O-transfer step from adsorbed HCO to the Rh(100) surface, HCO* → CH* + O* | r2SCAN+rVV10//rev-vdW-DF2 (remark: the same calculation in rev-vdW-DF2 missed its lab check) | energy barrier for the surface reaction from the adsorbed initial state 1.10 eV